With DFT (r2SCAN), we obtain for a Ge-on-Y substitution complexed with an O self-interstitial in cubic yttrium(III) oxide (charge +1, on the Y site with 6 O at 2.25 to 2.33 Å, atom: Ge with 5 O at 1.82 to 1.99 Å, part of the defect) a Bader charge of Ge (ground state) of 2.41 e.
Calculations on an Al-on-Ge substitution complexed with a H interstitial defect in alpha-quartz germanium oxide (charge 0) with DFT (r2SCAN) yield a Bader charge of Ge (one atom 3.1 Å from the defect's centre) of 2.51 e, a Bader charge of O (one atom 3.2 Å from the defect's centre) of -1.27 e, a Bader charge of O (one atom 3.4 Å from the defect's centre) of -1.26 e, a Bader charge of O (one atom 3.5 Å from the defect's centre) of -1.26 e, a Bader charge of Ge (one atom 3.9 Å from the defect's centre) of 2.51 e and a Bader charge of Ge (one atom 4.0 Å from the defect's centre) of 2.51 e.
Calculations on a surface Ge atom (bonded to 2 Si and Ge, and to Ti of the adsorbate; 0.3 Å below the adsorbate-free surface's top heavy atom; one of 2 alike) beside reacted TiCl4 (split into Cl3Ti (on Ge and Si) and Cl (on Si)) on bare Si0.5Ge0.5(100) slab with surface dimers buckled in a p(2 × 2) pattern (coverage 0.82 per nm²) with r2SCAN on r2SCAN+rVV10 geometries (remark: one random arrangement of the alloy; other products may be lower) yield a Bader charge of Ge (ground state) of -0.33 e, a Bader charge of Ge (with the core hole, counting its charge) of -0.73 e and a range of the initial-state Ge 3d5/2 shifts over the like atoms (highest less lowest) of 0.06 eV.